Crystal; Case; Functional; Remark; Result
In-Ga-Zn oxide (amorphous, 1:3:2 metal atomic ratio); "O atom (neighbours Ga at 1.79 Å (which has 4 O), Zn at 1.88 Å (4 O), Zn at 1.97 Å (4 O); 2.54 Å from the defect) at interstitial H (charge 0; as H on metal; nearest metals Zn at 1.8 Å, Ga at 2.4 Å, Ga at 2.6 Å, Ga at 3.1 Å and Ga at 3.3 Å)"; LAK on r²SCAN geometries; "a learned potential made the glass; this form is never the stable one in HSE06"; "isotropic component of the ¹⁷O hyperfine tensor -31.7 MHz; smallest-magnitude principal value of the ¹⁷O hyperfine tensor -12.6 MHz; intermediate-magnitude ¹⁷O A-tensor principal component -12.8 MHz; ¹⁷O hyperfine principal value (largest in magnitude) -69.8 MHz"
CuAu-ordered Ga0.5Al0.5As; molybdenum atom occupying a gallium lattice site, an ordered alloy; r²SCAN with HSE06 band edges; such peaks were too low in GaN; photoluminescence peak energy for radiative recombination of a valence-band hole with the defect in charge state 0 0.99 eV